Calculated properties

r2SCAN gives tetragonal SrCdSbH (space group P4/nmm) a formation enthalpy of -0.66 eV per atom.
r2SCAN+U predicts that trigonal Na2Co3Al2O8F (space group P3m1) (nonmagnetic calculation) has a formation enthalpy of -2.06 eV per atom.
r2SCAN+U predicts that orthorhombic CrGeO4 (space group Cmmm) has a formation enthalpy of -1.96 eV per atom.
r2SCAN+rVV10 predicts that elpasolite Cs2KBiCl6 has a formation enthalpy of -1.94 eV per atom.
r2SCAN gives cubic Hf2NiOs (space group Fm-3m) a formation enthalpy of -0.57 eV per atom.
r2SCAN gives cubic Ta5Co3Sn4 (space group P-43m) a formation enthalpy of 0.16 eV per atom.
r2SCAN gives KGdZr4S6 (space group P-3m1) a formation enthalpy of -1.77 eV per atom.
r2SCAN predicts that Ag2PdO2 (space group Immm) has a formation enthalpy of -0.32 eV per atom.